First-principles data

With HSE06@PBE, we obtain for KYS₂ (112̄0) (space group R3̄m, no. 166) (t_film = 10.1 Å) an EA of 1.9 eV.
With LDA, we obtain for a sheet of hexagonal GaTe (space group P63/mmc) (2 layers) an EA of 4.2 eV.
Calculations on m-zirconium oxide (010) (t_film = 10.4 Å) with LDA yield an EA of 1.8 eV. In the lab, ZrO2 (phase not stated) shows an electron affinity of 2.07 eV.
With PBE+D4, we obtain for In₂NAs (112̄0) (space group P3m1, no. 156) (t_film = 3.9 Å) an EA of 3.7 eV.
Calculations on rutile titania (001) (space group P4₂/mnm, no. 136) (t_film = 4.4 Å) with PBEsol yield an EA of 4.0 eV. In the lab, TiO2 (rutile, P42/mnm) shows an electron affinity of 4 eV (single crystal, vacuum-reduced n-type, derived using Au work function 4.9 eV, Au Schottky barrier height).
With HSE06, we obtain for Cu₃BrI₂ (100) (space group Imm2, no. 44) (t_film = 8.5 Å) an EA of 2.8 eV.
With r²SCAN, we obtain for ordered Hg₀.₈Zn₀.₂Te (112̄0) (space group R3m, no. 160) (t_film = 6.8 Å) an EA of 4.0 eV.
Calculations on BaGa₂As₂ (010) (space group P2₁/c, no. 14) (t_film = 9.9 Å) with BLYP+D3 yield an EA of 2.1 eV.
With PBEsol+D3(BJ), we obtain for wurtzite aluminium phosphide (112̄0) (t_film = 5.8 Å) an EA of 4.4 eV.
With r²SCAN, we obtain for a neutral Se vacancy defect (Vac_Se) (next to 3 Sb) in a sheet of InSbSe₃ (35 atoms/cell) (remark: doubtful) an EA of 5.1 eV.
Calculations on B₂NP (112̄0) (space group R3m, no. 160) (t_film = 8.6 Å) with LDA yield an EA of 4.9 eV.
Calculations on BaCd₂P₂ (112̄0) (space group P3̄m1, no. 164) (t_film = 8.9 Å) with HSE06@PBE yield an EA of 2.9 eV.
With PBE, we obtain for a (010) slab of příbramite (copper antimony diselenide) (t_film = 6.1 Å) an EA of 4.2 eV. Measurements on CuSbSe2 (Pnma) find an electron affinity of 3.84 eV (hydrazine solution-processed film, from valence band edge plus gap).
With LDA, we obtain for a two-dimensional crystal of CdMnCl₄ (space group C2/m, no. 12) (1-layer slab) an EA of 4.6 eV.
With LDA, we obtain for a two-dimensional crystal of ZrSSe (space group P3m1, no. 156) (1-layer slab) (remark: doubtful) an EA of 5.4 eV.
Calculations on ordered Si₀.₂₅Ge₀.₇₅ (112̄0) (space group R3m, no. 160) (slab thickness 4.0 Å, H-passivated) with PBE yield an EA of 3.0 eV.
With HSEsol, we obtain for the (11-20) surface of NaAuTe (space group P63/mmc) (7.1 Å film) an EA of 3.4 eV.
Calculations on a neutral Te vacancy defect (Vac_Te) (next to 3 Bi and 3 Sb) in a sheet of BiSbTe₃ (35 atoms/cell) with HSE06 (remark: doubtful) yield an EA of 4.3 eV.
With PBE, we obtain for ordered Zn₀.₅Hg₀.₅Te (112̄0) (space group R3m, no. 160) (t_film = 9.1 Å) an EA of 4.1 eV.
With HSEsol, we obtain for ordered SnSe₀.₅Te₀.₅ (112̄0) (space group R3̄m, no. 166) (t_film = 4.3 Å) an EA of 3.6 eV.
With PBE+D3(BJ), we obtain for a sheet of InTeI (space group P21/c) (2 layers) an EA of 4.6 eV.
With PBE, we obtain for alpha-PbO2-type germanium oxide (001) (space group Pbcn, no. 60) (t_film = 4.8 Å) an EA of 4.8 eV.
Calculations on lonsdaleite germanium (101̄1) (slab thickness 10.7 Å, H-passivated) with WC yield an EA of 3.5 eV.
Calculations on a two-dimensional crystal of WSSe (space group P3̄m1, no. 164) (N = 2 layers) with HSE06@PBE (remark: doubtful) yield an EA of 3.0 eV.